trigonal Ge3S5Te (space group P3m1), with the lattice vectors of Hf3S5Te by TM => DOS near EF (about ±0.2 eV) 0.253 states/eV per atom
ZnP2 (space group R3m), -1% biaxial strain in the (11-20) plane by DFT-HSE06 => DOS near EF (about ±0.2 eV) 0.266 states/eV per atom, average Fermi velocity 11.10 10⁵ m/s
rhombohedral Pd3Co3Fe (space group R3m) by DFT-PBEsol => DOS near EF (about ±0.2 eV) 1.156 states/eV per atom, spin polarization near the Fermi level -73.89 %, maximum local spin moment 2.691 Bohr magnetons
orthorhombic MnFe5GeGa (space group Amm2), ε_[010] = +1.5%, uniaxial by DFT-r2SCAN => DOS near EF (about ±0.2 eV) 0.600 states/eV per atom, spin polarization near the Fermi level -30.69 %, maximum local spin moment 2.751 Bohr magnetons
cubic CoTa (space group Pm-3m) by DFT-PBEsol (remark: not the ground state; doubtful) => DOS near EF (about ±0.2 eV) 1.234 states/eV per atom
tetragonal Pd8NbTi (space group P4/m), under an applied pressure of 4 GPa by optPBE-vdW => DOS near EF (about ±0.2 eV) 0.875 states/eV per atom
BaPtCdGa2 (space group I-4m2), -2.25% uniaxial strain along [110] by DFT-HSE06 => DOS near EF (about ±0.2 eV) 0.525 states/eV per atom
Mo3Ru3Ga2 (space group R3m), +3% biaxial strain in the (0001) plane by DFT-PBEsol => DOS near EF (about ±0.2 eV) 0.453 states/eV per atom, E_strained − E_unstrained 30.05 meV/atom, mean in-plane stress σ∥ (positive = tensile) 10.83 GPa
tetragonal NiRhTa4 (space group I422) by DFT-PBEsol => DOS near EF (about ±0.2 eV) 0.855 states/eV per atom, GH 79.64 GPa, VRH-averaged elastic modulus E 215.0 GPa, C11 349.1 GPa, C12 213.9 GPa, C13 150.7 GPa
rhombohedral Sc2AsTe (space group R-3m) by DFT-PBEsol => DOS near EF (about ±0.2 eV) 0.455 states/eV per atom, average Fermi velocity 4.791 10⁵ m/s
tetragonal Zn3Cr (space group I4/mmm) by DFT-r2SCAN => DOS near EF (about ±0.2 eV) 0.417 states/eV per atom, spin polarization near the Fermi level -16.51 %, maximum local spin moment 3.489 Bohr magnetons
tetragonal Cd5Y4La (space group P4/mmm) by WC => DOS near EF (about ±0.2 eV) 1.181 states/eV per atom